Computed values

- ferroelectric orthorhombic HfO2, Zr incorporated on the Hf sublattice, charge -1, spin 1/2, about C1 symmetry, nucleus: O with 3 Hf at 2.03 to 2.16 Å, 3.54 Å from the atom with the most spin: DFT-HSE06 (remark: the electron may be partly the host's own) local p-channel spin population (PAW-sphere projection) 0.016 electrons
- wurtzite AlN (space group P6_3mc, hexagonal), defect pair of C incorporated on the N sublattice and C incorporated on the N sublattice, charge +1, spin 1/2, about Cs symmetry, nucleus: N with 4 Al at 1.88 to 1.90 Å, 3.23 Å from the atom with the most spin, mean of 2 alike: DFT-HSE06 (remark: this charge is never the stable one) local p-channel spin population (PAW-sphere projection) 0.014 electrons